Computed values

NiTi₂V₃ [R3̄m, #166] was studied in HSE12, where its volume per atom equals 13.8 Å^3/atom.
Within PET-MAD-S 1.6 (machine-learned potential), ordered Cd₀.₈₇₅Hg₀.₁₂₅S [P3m1, #156] is found to have a volume per atom of 25.5 Å^3/atom.